DFT results

| Formula | Symmetry | Method | Lowest optical phonon at the zone centre (negative if imaginary) [cm⁻¹] |
|---|---|---|---|
| Mo2SSe3 | P3m1 | r2SCAN+D3(BJ) | 27.52 |